Computed values

crystal & symmetry & theory & remark & result \\
\hline
GaTi$_3$O$_6$ & P1, no. 1 & r2SCAN+U & the magnetic order is undecided & maximum atomic magnetic moment μ$_{max}$ 0.69 μB; magnetisation μ$_{0M}$ 0.10 T; FM stabilisation energy against the most favourable competing order -1 meV per magnetic atom \\
MgPtMoO$_6$ & P2/c, no. 13 & r2SCAN meta-GGA & - & calculated min. direct gap 0.85 eV \\